Simulation summary

With DFT (r2SCAN), we obtain for a neutral vacancy on the Si sublattice (VSi) (site 2 of 3) in triclinic ordered Sn0.25Si0.25Ge0.5 (P1) (relative to the pure elements, supercell of 24 atoms) (remark: doubtful: it includes the strain energy of another functional's geometry) a defect formation energy of 1.64 eV.

Calculations on a neutral Ge-on-Si antisite defect (GeSi) in hexagonal ordered Ge1.5Si1.5N4 (P-6) (relative to the pure elements, supercell of 28 atoms) with DFT-LDA (remark: doubtful: it includes the strain energy of another functional's geometry) yield a defect formation energy of 2.40 eV.